1. InGeS3 (P-31m): MS0 (remark: doubtful: it includes the strain energy of another functional's geometry) formation energy from the elements -0.47 eV/atom
2. BaGa2Ge2 (I4/mmm): r2SCAN cell volume per atom 23.6 Å³/atom
3. (001)-oriented PtAg8 surface (I4/mmm), 8.0 Å thin film: PBEsol calculated band gap 0.00 eV
4. Nb2CSSe, sheet: HSE06 (remark: doubtful) workfunction 5.13 eV
5. AgAuPdSn (P3m1), (11-20) surface, 6.2 Å film: r2SCAN surface energy γ 0.69 J m-2
6. (11-20)-oriented Sc4ZnC2Bi surface (P-6m2), 8.4 Å thin film: HSE06 workfunction 2.81 eV
7. InAl2As3 (Cc), B atom occupying an Al lattice site (BAl) (site 1 of 2), 1 in every 12 substituted: r2SCAN0 calculated largest gap near EF 2.772 eV, calculated energy separation between the highest filled and lowest empty states 2.772 eV
8. SiC2N4 (Pn-3m), Be substituting for Si, 1 in 8: PBEsol total magnetic moment per cell 2 μ_B, largest local magnetic moment (spin contribution) 0.103 μ_B
9. (001)-oriented NaVF4 surface (P21/c), 7.3 Å thin film: PBEsol surface energy γ 0.51 J m-2
10. Ge3STe2 (P1), neutral Te vacancy (site 2 of 4), 48-atom cell, from the pure elements: BEEF-vdW (remark: doubtful: it includes the strain energy of another functional's geometry) E_form 0.90 eV
11. Ti2RhSi2 (C2/m): HSE06 (remark: doubtful: it includes the strain energy of another functional's geometry) formation energy from the elements -0.96 eV/atom
12. Sc6ZrSe8 (I4/mmm), S atom occupying a Se lattice site (SSe) (6-fold site), 1 in every 16 substituted: PBEsol electronic DOS in a window of about ±0.4 eV centered on the Fermi energy 0.504 states/eV per atom
13. SnGe7Se8 (Pm), Bi atom occupying a Ge lattice site (BiGe) (site 5 of 7), 1 in every 14 substituted: r2SCAN+rVV10 lattice constant a 9.026 Å, b 3.844 Å, c 11.13 Å, mean dopant-site bond length (CN = 3) 2.815 Å, volume change per atom 0.256 %
14. (101)-oriented Co2Fe surface (I4/mcm), 6.8 Å thin film: TASK net spin moment 2.25 μ_B/atom
15. HfCuGe2 (P4/nmm), (100) surface, 7.5 Å film: vdW-DF3-opt1 (remark: doubtful: it includes the strain energy of another functional's geometry) surface energy γ 1.89 J m-2
16. Al2C (P-3m1), Cd atom occupying an Al lattice site (CdAl), 1 in every 18 substituted: LDA (remark: doubtful: it includes the strain energy of another functional's geometry) substitution energy 2.08 eV
17. YMn2Al5 (I4/mmm), neutral antisite Y on the Al sublattice (YAl) (12-fold site), simulation box of 32 atoms: HSE12s electronic DOS in a window of about ±0.4 eV centered on the Fermi energy 0.328 states/eV per atom, degree of spin polarisation around EF -30.47 %, largest local magnetic moment (spin contribution) 4.108 μ_B
18. Hf4ZrS8Te2 (C2/m): rVV10 cell volume per atom 25.2 Å³/atom
19. (110)-oriented YHf4Ru5 surface (P4/mmm), 6.9 Å thin film: r2SCAN workfunction 4.31 eV
20. LaPdGeP (P4/nmm), (100) surface, 8.3 Å film: HSE12s electronic DOS in a window of about ±0.2 eV centered on the Fermi energy 0.340 states/eV per atom
21. BaFeN3 (C2/m): r2SCAN formation energy from the elements -0.34 eV/atom
22. MgZnTe2, thin (110)-oriented layer, ~11 Å thick: GAM ionization potential (IP) 5.23 eV
23. Ti6SnSb2 (P-62m), (10-10) surface, 12.4 Å film: PET-OMAD-S (machine-learned potential) surface energy γ 1.59 J m-2
24. (11-20)-oriented CaHgI2 surface (R-3m), 19.7 Å thin film: HSE06 calculated band gap 3.89 eV